layered perovskite Sr3Ti2O7 (Ruddlesden-Popper) with 2 La and 2 Na in place of Sr for every 2 formula units, lowest arrangement found, stress-free, space group Cc, the ideal Ruddlesden-Popper cell's axes a ≤ b, single domain at 0 K and fixed strain by LDA (remark: the same calculation in r2SCAN+rVV10 missed its lab check; the cell is polar, so this may be a frozen ferroelectric's response) → b-axis relative permittivity between −1 and +1 MV/cm 69.8, field-induced polarization at 1 MV/cm along the b axis, for the stiffer field polarity 5.84 μC cm⁻², energy storage density at 1 MV/cm along b, in the stiffer direction 2.82 J/cm³, induced polarisation along the b axis at 1 MV/cm (softer polarity) 6.34 μC cm⁻², stored energy density ∫E dP from 0 to 1 MV/cm along b, on the softer side of the P–E curve 3.13 J/cm³
[Pb(C6H5N3)(H2O)4]²⁺ dissolved in water, roughly square pyramidal, singlet, ligand bound by 1 ring N, protonated at ring N; ligand, in any protonation state: benzotriazole by ωB97M-V/SMD//B3LYP-D4 with no outer waters → highest occupied molecular orbital (HOMO) energy -9.303 eV, lowest unoccupied molecular orbital (LUMO) energy (state may be diffuse) 0.207 eV, Gibbs energy of solvation in a continuum solvent -834.2 kJ mol⁻¹, dipole moment about the center of mass 4.57 D
a-Si3N4 slab terminated by NH2 (4.3 nm⁻²) and NH (4.3 nm⁻²), reaction [C5H7O2]* + MoCp2H2 → H* + [C5H7O2]MoH(C5H5)2 (MoCp2H2 = bis(cyclopentadienyl)dihydridomolybdenum) at a full inhibitor layer of acetylacetone (enol) (bound by Hacac + NH2* → C5H7O2* + NH3; 3.4 per nm²), 1.16 nm² cell, gas at 10 Pa by transition-state theory on rev-vdW-DF2//r2SCAN+rVV10 (remark: not checked against measurements; a structure isn't fully relaxed; from a constrained structure, not a true saddle; its edge-sharing tetrahedra may be unusually reactive; one patch of a glass that a learned potential made; the final products' energy is unknown; the slab has a lower form; with estimated vibrations) → log10 of the net rate per site in s⁻¹ at 150 °C, for this reaction in the absence of competing ones -69.9, log10 of the net rate per site in s⁻¹ at 250 °C, for this reaction in the absence of competing ones -56.8, log10 of the net rate per site in s⁻¹ at 350 °C, for this reaction in the absence of competing ones -47.9
the reaction Me-amd* → CH3CNCH3* + CH3N* on Si-terminated IrSi(011) (axes b < a < c), Me-amd: N,N'-dimethylacetamidinate by rev-vdW-DF2 (remark: not checked against measurements) → ΔE_rxn (species adsorbed separately) 0.52 eV
one Ne atom on free-standing monolayer h-BN with a ten-atom hole (two fused rings) whose 8 rim atoms each carry one H, the relaxed defect's two sides differ, and one is called the upper by transition-state theory on HSE06-D3(BJ) on r2SCAN+rVV10 geometries (remark: not checked against measurements; rough, by a factor of ten or more; no tunnelling) → log10(k/s⁻¹) for crossing the permeation barrier, per pore, from the gas at 1 bar and 25 °C 4.6, log10(k/s⁻¹) for crossing the permeation barrier, per pore, from the gas at 1 bar and 400 °C 5.8
oxygen interstitial in a-InGaZnO4, at a site where it rests at charge 0 as a peroxide ion, with O bonded to In at 2.15 Å, Ga at 2.20 Å, In at 2.30 Å, and O bonded to Ga at 1.95 Å, Zn at 2.13 Å, Fermi level at the conduction band minimum, against ½O2 by HISS (remark: a learned potential made the glass; not checked against measurements, and a related check on crystals missed; one site in one model; includes a lasting rearrangement of the glass) → E^f (q = -2) -1.11 eV
gas-phase dissociative electron attachment e⁻ + Co(CO)(NO)(CNMe) → Co(NO)(CNMe)⁻ + CO, CNMe: methyl isocyanide by PBE0-D3(BJ)//ωB97X-D3(BJ) (remark: not checked against measurements) → Eth (thermochemical, 0 K) 0.44 eV
aqueous-phase deprotonation reaction [Cd(C3H4N2)(H2O)5]²⁺ → [Cd(C3H3N2)(H2O)5]⁺ + H⁺, ligand, in any protonation state: pyrazole by DLPNO-CCSD(T)/CBS//B3LYP-D4 plus ωB97M-V/SMD solvation with no outer waters and a literature proton hydration energy (remark: the same calculation in ωB97M-V/SMD missed its lab check; the method's mean absolute error on like measurements is 4.4 log units) → acid ionization constant (pK_a) at 25 °C 9.2
interstitial Cu in amorphous Ge2As3Se5, charge +1, mean over cells by r²SCAN (remark: not checked against measurements; a learned potential made the glass; the guest binds to a flaw of the glass in some cells) → Em for migration 10 Å away from the lowest-energy site 0.93 eV
gaseous MoOBr4⁻, doublet, anion of: tetrabromooxomolybdenum by ωB97X-D3(BJ) → R_Mo–O 1.633 Å, Mo–Br distance (center to ligand) 2.492 Å, smallest ∠(Br–Mo–Br) 86 deg, largest Br–Mo–Br bond angle 149 deg, angle Br-Mo-O 105 deg
V_N–H complex near the Si(001)/Si3N4 interface, 0.1 Å into the Si from interface 1 by HSE06 (remark: one site in one model; this method missed its lab check) → a_iso (29Si, atom with the most spin, q = +1) -45.0 MHz
bare Co(0001), reaction [C2H3O2]* + HfCl4 → Cl* + [C2H3O2]HfCl3* at a full inhibitor layer of acetic acid (bound by AcOH → C2H3O2* + ½ H2; 6.8 per nm²), less one molecule per cell,, 1.47 nm² cell by optB88-vdW//r2SCAN+rVV10 (remark: not checked against measurements) → energy change of reaction from isolated reactants to adsorbed products -2.25 eV
(101) face of α-cristobalite (SiO2) bearing 4.9 single silanol groups per square nanometre, ordered monolayer of the aminosilane C12H29NSi (O-H* + R-SiMe2(NMe2) → O-SiMe2R* + HNMe2, R = octyl), 2.45 molecules per nm², 2 per cell by r2SCAN+rVV10 on rev-vdW-DF2 geometries (remark: not checked against measurements) → ΔE_rxn per molecule (vs uncoated surface + gas, negative if favourable) -1.36 eV
Cu [#225], copper vacancy by r2SCAN + transition-state theory with r2SCAN vibrations (remark: this method missed its lab check on diffusion in compounds, but not in pure metals) → lg D of the migrating defect, D in cm² s⁻¹, 300 °C -8.8
bare Ir(111), Ru atom (bonded to 4 O, and to Ir of the surface) of intact adsorbed RuO4, coverage 0.98 per nm² by r2SCAN ΔSCF on r2SCAN+rVV10 geometries (remark: not checked against measurements; at best metastable, as a reacted form is lower; less sure for a transition metal in a compound) → ΔBE(Ru 3d5/2) vs. Ru bonded to 4 O in gas-phase RuO4, after adding the work function Φ of the adsorbate-free surface -7.77 eV, initial-state contribution to ΔCEBE(Ru 3d5/2) w.r.t. Ru bonded to 4 O in an isolated RuO4 molecule, with the work function φ of the adsorbate-free slab added -3.35 eV, screening contribution to the Ru 3d5/2 binding energy shift with respect to Ru bound to 4 O in gaseous RuO4, with the work function of the adsorbate-free surface added -4.42 eV
unsupported (110) nanosheet comprising 5 cationic layers of orthorhombic Pca21-ZrO2, polar axis c, bare by r2SCAN+rVV10 (remark: not checked against measurements) → interlayer spacing between cation layers 1 and 2 (numbered from the surface with the higher vacuum level) 1.860 Å, interlayer spacing between cation layers 2 and 3 (numbered from the surface with the higher vacuum level) 1.630 Å, interlayer spacing between cation layers 3 and 4 (numbered from the surface with the higher vacuum level) 2.160 Å, interlayer spacing between cation layers 4 and 5 (numbered from the surface with the higher vacuum level) 1.359 Å